* wurtzite-phase Al0.67Sc0.33N (0001) layer between two grounded Ti-terminated TiN (111) contacts, 8 cation planes thick, ordered alloy with zigzag chains of the rarer cation, rock-salt TiN strained to fit the film, abrupt single-domain model, with 1/3 H added for each outermost cation at its top interface, polarized toward the top interface: RPBE on r2SCAN+rVV10 geometries (remark: not checked against measurements; the electrode is strained by up to 5.6%; includes any change in the interface's reconstruction) energy change from the stoichiometric interface (relative to H2 at 0 K, uncorrected) -0.75 eV per H added
* wurtzite Al0.67Sc0.33N(0001) capacitor with short-circuited Mo(110) electrodes, 8 cation planes thick, ordered alloy with zigzag chains of the rarer cation, bcc Mo strained to fit the film, abrupt single-domain model, with 1/3 H added for each outermost cation at its top interface, polarized away from the top interface: PBEsol on r2SCAN+rVV10 geometries (remark: not checked against measurements; includes any change in the interface's reconstruction) energy change from the stoichiometric interface (relative to H2 at 0 K, uncorrected) -0.09 eV per H added
* a shorted capacitor of polar (Pca21) ZrO2 (111) between Ru(0001) electrodes, 6 cation planes thick, hcp Ru strained to fit the film, abrupt single-domain model, polarization counted from cubic fluorite, with 1/2 H added for each outermost cation at its top interface, polarized away from the top interface: PBEsol with a finer k-mesh on r2SCAN+rVV10 geometries (remark: not checked against measurements; includes any change in the interface's reconstruction) energy change from the stoichiometric interface (relative to H2 at 0 K, uncorrected) -0.32 eV per H added